## Hf5ZrC4 in C2/m, interstitial O
r2SCAN results
binding energy for single-O insertion: 6.31 eV
partial atomic volume of a single added O atom: -1.6 Å³
total magnetic moment of the cell with one extra O atom relative to the pristine cell: 0.00 μ_B

## Y4ZnSi3 in Pmm2, interstitial O
r2SCAN results
binding energy for single-O insertion: 4.92 eV
partial atomic volume of a single added O atom: 6.2 Å³
total magnetic moment of the cell with one extra O atom relative to the pristine cell: -0.40 μ_B

## FeDy2N3 in No. 71, oxygen interstitial
r2SCAN results
remark: 4f moments left out
binding energy for single-O insertion: 1.09 eV
partial atomic volume of a single added O atom: 6.4 Å³
total magnetic moment of the cell with one extra O atom relative to the pristine cell: 0.00 μ_B

## CoO2 (cobalt dioxide) in No. 12, native oxygen interstitial
r²SCAN+U results
binding energy for single-O insertion: -1.17 eV
partial atomic volume of a single added O atom: 9.1 Å³
total magnetic moment of the cell with one extra O atom relative to the pristine cell: 0.00 μ_B
magnitude of the volume change on inserting one O atom: 9.12 Å³